First-principles data

* WCoPt (Imm2, orthorhombic): PET-OMat-S (machine-learned potential) bulk modulus K 256 GPa
* Au3Cu (Pm-3m), +2.4% shear strain between [110] and [001]: PBEsol minimum optical phonon frequency ω_min at the Γ point (imaginary modes negative) 82.91 cm^-1
* ScGaN2 (P2/m, monoclinic), (100) in-plane biaxial strain of -2.4%: HSE06 minimum optical phonon frequency ω_min at the Γ point (imaginary modes negative) 97.74 cm^-1
* Pd4PtAg4 (I4/mmm, tetragonal), +2% axial strain in the [001] direction: EAM (force field) E_strained − E_unstrained 1.336 meV per atom, σ (uniaxial, tension positive) 1.405 GPa
* Ba4SSe3 (Pmmm): r2SCAN+D3(BJ)-ATM enthalpy of formation -2.4 eV atom⁻¹
* MnRuRhGe (F-43m): MACE-MPA-0 (machine-learned potential) VRH shear modulus G 85.74 GPa, aggregate Young's modulus Y (VRH) 229.2 GPa, elastic stiffness constant C11 310.2 GPa, elastic stiffness constant C12 195.1 GPa, elastic stiffness constant C44 112.0 GPa, Poisson's ratio (Voigt–Reuss–Hill average) 0.336
* FrNiH (Cmcm, orthorhombic): optB88-vdW volume 24 Å^3/atom
* Na2Pb2S3 (C2/m, monoclinic), +0.75% axial strain in the [001] direction: r²SCAN volume 29 Å^3/atom